Simulation summary

Within r2SCAN+rVV10, a single Al adatom at a close-packed step of Cu(100) (remark: this method missed its lab check on barriers) is found to have a hopping activation energy on the upper side of the step, on the terrace of 0.559 eV, an energy barrier for hops parallel to the step, at its lower edge of 0.356 eV, an activation energy for hopping down over the step edge, starting at the upper edge of 0.761 eV, an Ehrlich-Schwoebel (ES) barrier, hopping mechanism, as descent saddle minus terrace saddle of 0.293 eV, an E$_a$ for step descent by exchange (initial state at the upper step edge) of 0.401 eV and an additional step-edge barrier for exchange descent, taken as descent saddle energy minus terrace saddle energy of -0.067 eV.